r2SCAN+rVV10 predicts that the (001) surface of La6SbP2Te3 (C2/m) (ending in Sb over La) has a work function of 4.63 eV. r2SCAN predicts that a calcium metagermanate perovskite(010) slab (Pnma, orthorhombic) (top layer CaO, then O, from the bulk band edges) has an electron affinity of 1.53 eV. r2SCAN+rVV10 with HSE06 band edges predicts that Li on Cd's site in Cd4SeS3 (R3m) (site 3a at 0 0 0.75, in the growth that favours it most) has a formation energy with Fermi level in mid gap of 0.34 eV. HSE06 gives Zr on Sc's site next to a vacancy of Sc in cubic Sc2O3 (Ia-3) a net spin moment (charge -2) of 0 μB.